First-principles data

optB86b-vdW on r2SCAN geometries run on CoSi2 [Fm-3m], dissolved Ru, rich limits set by the pure elements or spontaneous vacancies, ignoring other compounds (remark: the same calculation in r2SCAN missed its lab check; this route is in doubt) finished: equilibrium activation energy of diffusion by Co vacancies, from its most stable site (Co-rich) = 5.38 eV, equilibrium activation energy of diffusion by Co vacancies, from its most stable site (Si-rich) = 2.79 eV